Relaxed structures from a DFT study of the reaction C3H8(g) → CH(CH3)2* + H* (dissociative adsorption; CH(CH3)2 goes to the In adatom and H to the In rest atom) at an adatom and the nearest rest atom (bare In and bare In) on clean InN(0001)-2×2 with In adatoms

They can include metastable forms and reference structures, such as a clean host or a free molecule. Learned potentials proposed many of the starting structures, and made any amorphous part.

A slab (B3C3F9H17In51N48, net moment 1 μB), relaxed in r2SCAN+rVV10 with the first 45 atoms held:
131
Lattice="12.2549 0 0 -6.1275 10.6131 0 0 0 30" pbc="T T F"
F 3.507 1.156 6
F 9.5 2.459 6
F -0.753 3.46 6
F -2.62 4.693 6
F 3.373 5.997 6
F 5.375 6.998 6
F 3.507 8.231 6
F -2.754 9.535 6
F -0.753 10.536 6
B 4.085 0 6.457
B -2.042 3.538 6.457
B 4.085 7.075 6.457
H 10.213 0 6.987
H 1.021 1.769 6.987
H 7.149 1.769 6.987
H 4.085 3.538 6.987
H 1.021 5.307 6.987
H 7.149 5.307 6.987
H -2.043 7.075 6.987
H -5.106 8.844 6.987
H 1.021 8.844 6.987
N 4.085 0 7.997
N 10.213 0 7.997
N 1.021 1.769 7.997
N 7.149 1.769 7.997
N -2.042 3.538 7.997
N 4.085 3.538 7.997
N 1.021 5.307 7.997
N 7.149 5.307 7.997
N -2.043 7.075 7.997
N 4.085 7.075 7.997
N -5.106 8.844 7.997
N 1.021 8.844 7.997
In 2.042 0 8.685
In 8.17 0 8.685
In -1.021 1.769 8.685
In 5.106 1.769 8.685
In 2.042 3.538 8.685
In 8.17 3.538 8.685
In -1.021 5.307 8.685
In 5.106 5.307 8.685
In -4.085 7.075 8.685
In 2.042 7.075 8.685
In -1.021 8.844 8.685
In 5.106 8.844 8.685
N 2.028 0.009 10.847
N -1.006 1.761 10.847
N 5.111 1.777 10.846
N 2.037 3.529 10.836
N -1.016 5.313 10.839
N 5.119 5.299 10.848
N 2.03 7.078 10.846
N 8.166 7.073 10.835
N -1.009 8.838 10.848
N 5.112 8.855 10.839
N 2.041 10.609 10.84
N 8.159 3.542 10.851
In 4.08 -0.001 11.517
In 10.218 0.003 11.546
In -2.038 3.536 11.519
In 4.081 3.54 11.542
In 1.021 5.303 11.544
In -2.041 7.073 11.538
In 4.086 7.079 11.514
In -5.107 8.849 11.546
In 1.021 1.768 11.592
In 7.149 1.769 11.551
In 7.151 5.309 11.576
In 1.024 8.841 11.576
N 10.218 0.001 13.699
N 7.146 1.766 13.718
N -2.034 3.535 13.68
N 4.075 3.541 13.698
N 1.02 5.296 13.695
N -2.043 7.07 13.687
N 4.088 7.081 13.671
N -5.109 8.851 13.697
N -2.051 10.611 13.683
N 1.02 1.768 13.776
N 7.155 5.315 13.759
N 1.027 8.836 13.758
In 8.196 0.011 14.393
In 5.087 1.767 14.378
In 11.2 1.772 14.428
In 8.201 3.525 14.385
In 2.051 3.562 14.426
In -1.022 5.305 14.412
In 5.077 5.316 14.384
In 2.067 7.034 14.396
In -4.065 7.116 14.404
In -1.051 8.84 14.382
In 5.105 8.841 14.417
In -4.073 10.585 14.425
N 5.076 1.774 16.52
N -1.025 5.301 16.513
N 5.1 8.849 16.519
N 8.189 0.009 16.594
N 11.194 1.769 16.613
N 8.195 3.522 16.589
N 2.068 3.562 16.616
N 5.085 5.322 16.568
N 2.065 7.017 16.579
N -4.064 7.128 16.582
N -1.044 8.828 16.564
N -4.058 10.581 16.62
In 1.016 1.764 17.008
In 7.16 5.332 16.959
In 1.029 8.808 16.961
In 7.133 1.768 17.203
In 4.099 3.585 17.389
In 1.008 5.297 17.442
In -2.046 7.069 17.414
In 4.081 7.077 17.419
In -2.02 10.567 17.393
In -2.03 3.546 17.468
In 7.134 8.841 17.455
In 4.093 10.606 17.462
In 5.01 1.774 19.392
In -1.025 5.366 19.406
In 5.083 8.797 19.413
H 0.479 0.996 19.503
H 1.404 2.435 19.998
C 0.881 1.543 20.374
H 2.638 0.25 20.453
H -1.02 2.554 20.696
C 1.85 0.629 21.108
C -0.29 1.962 21.25
H -4.805 10.374 21.513
H 11.45 1.081 21.64
H 2.319 1.155 21.944
H 0.058 2.551 22.103

A slab (B3C3F9H17In51N48), relaxed in r2SCAN+rVV10 with the first 45 atoms held:
131
Lattice="12.2549 0 0 -6.1275 10.6131 0 0 0 30" pbc="T T F"
F 3.507 1.156 6
F 9.5 2.459 6
F -0.753 3.46 6
F -2.62 4.693 6
F 3.373 5.997 6
F 5.375 6.998 6
F 3.507 8.231 6
F -2.754 9.535 6
F -0.753 10.536 6
B 4.085 0 6.457
B -2.042 3.538 6.457
B 4.085 7.075 6.457
H 10.213 0 6.987
H 1.021 1.769 6.987
H 7.149 1.769 6.987
H 4.085 3.538 6.987
H 1.021 5.307 6.987
H 7.149 5.307 6.987
H -2.043 7.075 6.987
H -5.106 8.844 6.987
H 1.021 8.844 6.987
N 4.085 0 7.997
N 10.213 0 7.997
N 1.021 1.769 7.997
N 7.149 1.769 7.997
N -2.042 3.538 7.997
N 4.085 3.538 7.997
N 1.021 5.307 7.997
N 7.149 5.307 7.997
N -2.043 7.075 7.997
N 4.085 7.075 7.997
N -5.106 8.844 7.997
N 1.021 8.844 7.997
In 2.042 0 8.685
In 8.17 0 8.685
In -1.021 1.769 8.685
In 5.106 1.769 8.685
In 2.042 3.538 8.685
In 8.17 3.538 8.685
In -1.021 5.307 8.685
In 5.106 5.307 8.685
In -4.085 7.075 8.685
In 2.042 7.075 8.685
In -1.021 8.844 8.685
In 5.106 8.844 8.685
N 2.029 0.007 10.846
N -1.008 1.761 10.846
N 5.111 1.778 10.84
N 2.039 3.532 10.835
N 8.157 3.545 10.846
N -1.017 5.316 10.84
N 5.119 5.3 10.846
N 2.03 7.082 10.846
N 8.166 7.07 10.836
N -1.008 8.837 10.846
N 5.111 8.853 10.84
N 2.04 10.607 10.835
In 4.085 0.001 11.517
In 10.214 0.001 11.545
In 7.149 1.77 11.545
In -2.042 3.538 11.517
In 4.085 3.539 11.545
In 1.022 5.307 11.545
In -2.042 7.077 11.545
In 4.085 7.076 11.519
In -5.107 8.846 11.546
In 1.022 1.77 11.585
In 7.149 5.307 11.585
In 1.022 8.844 11.585
N 4.084 0.002 13.674
N 10.213 -0.001 13.695
N 7.152 1.768 13.694
N -2.041 3.538 13.674
N 4.082 3.538 13.693
N 1.022 5.304 13.693
N -2.045 7.078 13.694
N 4.085 7.076 13.677
N -5.107 8.844 13.695
N 1.024 1.773 13.763
N 7.15 5.309 13.764
N 1.023 8.847 13.764
In 8.189 0.029 14.414
In 5.105 1.767 14.402
In 11.201 1.773 14.404
In 8.192 3.511 14.403
In 2.06 3.568 14.422
In -1.023 5.305 14.402
In 5.071 5.308 14.405
In 2.061 7.046 14.405
In -4.07 7.107 14.415
In 5.103 8.84 14.407
In -1.056 8.851 14.403
In -4.066 10.587 14.405
N 5.108 1.77 16.501
N -1.023 5.309 16.501
N 5.104 8.841 16.509
N 8.194 0.032 16.599
N 11.198 1.772 16.587
N 8.197 3.511 16.587
N 2.062 3.574 16.607
N 5.068 5.306 16.587
N 2.06 7.042 16.587
N -4.07 7.112 16.6
N -1.058 8.855 16.586
N -4.064 10.584 16.587
In 1.022 1.772 16.977
In 7.147 5.307 16.97
In 1.022 8.843 16.97
In 4.083 0.009 17.433
In 10.225 0.001 17.418
In 7.145 1.777 17.392
In -2.034 3.541 17.432
In 4.093 3.534 17.431
In 1.012 5.312 17.432
In -2.034 7.077 17.394
In 4.082 7.071 17.424
In -5.113 8.855 17.418
In 5.122 1.759 19.381
In -1.041 5.312 19.382
In 5.094 8.823 19.386
H 1.611 2.783 20.718
H 2.475 4.25 21.108
C 1.968 3.391 21.558
H 3.812 2.257 21.795
H 0.091 4.469 21.795
C 2.955 2.586 22.392
C 0.785 3.865 22.389
H 2.486 1.692 22.81
H 0.22 3.022 22.795
H 3.345 3.18 23.221
H 1.116 4.482 23.228

A slab (B3C3F9H17In51N48), relaxed in r2SCAN+rVV10 with the first 45 atoms held:
131
Lattice="12.2549 0 0 -6.1275 10.6131 0 0 0 30" pbc="T T F"
F 3.507 1.156 6
F 9.5 2.459 6
F -0.753 3.46 6
F -2.62 4.693 6
F 3.373 5.997 6
F 5.375 6.998 6
F 3.507 8.231 6
F -2.754 9.535 6
F -0.753 10.536 6
B 4.085 0 6.457
B -2.042 3.538 6.457
B 4.085 7.075 6.457
H 10.213 0 6.987
H 1.021 1.769 6.987
H 7.149 1.769 6.987
H 4.085 3.538 6.987
H 1.021 5.307 6.987
H 7.149 5.307 6.987
H -2.043 7.075 6.987
H -5.106 8.844 6.987
H 1.021 8.844 6.987
N 4.085 0 7.997
N 10.213 0 7.997
N 1.021 1.769 7.997
N 7.149 1.769 7.997
N -2.042 3.538 7.997
N 4.085 3.538 7.997
N 1.021 5.307 7.997
N 7.149 5.307 7.997
N -2.043 7.075 7.997
N 4.085 7.075 7.997
N -5.106 8.844 7.997
N 1.021 8.844 7.997
In 2.042 0 8.685
In 8.17 0 8.685
In -1.021 1.769 8.685
In 5.106 1.769 8.685
In 2.042 3.538 8.685
In 8.17 3.538 8.685
In -1.021 5.307 8.685
In 5.106 5.307 8.685
In -4.085 7.075 8.685
In 2.042 7.075 8.685
In -1.021 8.844 8.685
In 5.106 8.844 8.685
N 2.029 0.008 10.846
N -1.007 1.762 10.846
N 5.111 1.777 10.84
N 2.038 3.531 10.834
N 8.159 3.545 10.846
N -1.017 5.316 10.84
N 5.118 5.298 10.846
N 2.029 7.081 10.846
N 8.166 7.071 10.836
N -1.01 8.838 10.847
N 5.111 8.853 10.84
N 2.041 10.607 10.835
In 4.083 0.002 11.52
In 10.215 0.002 11.546
In 7.149 1.77 11.543
In -2.04 3.537 11.519
In 4.084 3.537 11.546
In 1.021 5.305 11.546
In -2.042 7.077 11.545
In 4.085 7.076 11.516
In -5.106 8.848 11.547
In 1.022 1.769 11.589
In 7.149 5.307 11.582
In 1.021 8.844 11.582
N 4.08 0.004 13.678
N 10.215 0.002 13.695
N 7.151 1.768 13.692
N -2.037 3.537 13.677
N 4.079 3.535 13.694
N 1.022 5.3 13.695
N -2.046 7.077 13.694
N 4.084 7.075 13.674
N -5.107 8.848 13.697
N 1.023 1.773 13.766
N 7.15 5.309 13.76
N 1.021 8.847 13.76
In 8.19 0.029 14.407
In 5.106 1.766 14.404
In 11.204 1.773 14.416
In 8.194 3.511 14.398
In 2.059 3.565 14.43
In -1.023 5.305 14.405
In 5.071 5.306 14.398
In 2.06 7.045 14.398
In -4.071 7.108 14.411
In 5.103 8.839 14.404
In -1.058 8.852 14.399
In -4.068 10.59 14.419
N 5.112 1.769 16.504
N -1.024 5.312 16.506
N 5.101 8.837 16.506
N 8.196 0.029 16.589
N 11.199 1.773 16.597
N 8.2 3.512 16.579
N 2.063 3.574 16.613
N 5.068 5.3 16.578
N 2.057 7.043 16.578
N -4.076 7.113 16.594
N -1.06 8.859 16.581
N -4.068 10.587 16.602
In 1.022 1.775 17.002
In 7.147 5.305 16.963
In 1.02 8.845 16.961
In 4.086 0.011 17.443
In 7.158 1.775 17.389
In -2.039 3.544 17.441
In 4.097 3.531 17.432
In 1.012 5.316 17.426
In -2.042 7.087 17.389
In 4.079 7.06 17.41
In 7.136 8.852 17.425
In 4.096 10.608 17.416
H 0.319 1.2 19.41
In 5.162 1.762 19.377
In -1.05 5.344 19.38
In 5.066 8.795 19.379
H 1.713 2.348 19.579
C 0.951 1.763 20.113
H 2.25 0.111 20.56
H 0.289 2.483 20.6
C 1.612 0.816 21.103
H 0.84 0.215 21.597
H 3.196 2.185 21.66
C 2.43 1.567 22.143
H 1.801 2.24 22.73
H 2.933 0.885 22.831
